1. monoclinic HfO2 [P21/c], C on O's site next to Sn on Hf's site, on the O site with 4 Hf neighbours at a mean 2.20 Å, net spin 2 μB at charge 0 and 1 μB at charge -1, in a metastable form at charge 0: r2SCAN (remark: one charge is never the lowest (negative U); such energies were too low in their lab check) E_em for electron capture at q = 0 (vertical, if radiative) 1.78 eV, E_opt (vertical), electron photoionization to the conduction band from charge -1 3.62 eV
2. 3C-silicon carbide [F-43m], Cr at the Si position (Cr_Si), overall spin moment 1 μB when the defect charge is +1, 2 μB when it is 0: r2SCAN (remark: such energies were too low in their lab check) E_em for electron capture at q = +1 (vertical, if radiative) 1.35 eV, vertical absorption energy for exciting a valence band electron to the defect at charge +1 0.37 eV